Compound, System, Functional, Remark, "E_B(Rh 3d5/2) (E_F = 0, calibrated to one experimental line) [eV]", Rh 3d5/2 core-level shift with respect to the substrate line [eV], "Rh 3d5/2 XPS shift due to initial-state effects, measured from the substrate's own peak [eV]", Core-hole screening contribution to the Rh 3d5/2 BE shift relative to the substrate signal [eV]
clean Rh(111), "surface Rh atom (bonded to 9 Rh, and to N of the adsorbate; 0.2 Å above the adsorbate-free surface's top heavy atom; one of 2 alike) beside intact adsorbed SiMe2(NMe2)2, coverage 1.01 per nm²", r2SCAN ΔSCF on r2SCAN+rVV10 geometries, "its lab check passed, but had no case like this", 307.06, -0.16, -0.29, 0.13